{"formula": "LaRu2Si", "sg": "Cmcm", "case": "16 GPa", "xc": "optPBE-vdW", "computed electronic band gap [eV]": 0.00}
{"formula": "RbScTe2", "sg": "R-3m", "xc": "DFT (PBEsol)", "B0 [GPa]": 33}